DFT (PBEsol) run on Ba4CaSc3Sb4 in I-42m (remark: doubtful: the average over energy may be far from the value at the Fermi level itself, and can even change the other way) finished: density of states within about 0.4 eV of the Fermi energy = 1.337 states/eV per atom
r2SCAN+D3(BJ)+SOC run on Ag2Cu in Fmmm (remark: doubtful: the cells may differ in a second way, such as a distortion that only some of them made, so their differences needn't come from the stated change) finished: density of states within about 0.4 eV of the Fermi energy = 0.261 states/eV per atom